Calculated properties

Formula	Space group	Method	Volume [Å³ per atom]
hexagonal Sr3Mg3In2Ga	P-62m, No. 189	PBEsol	28.7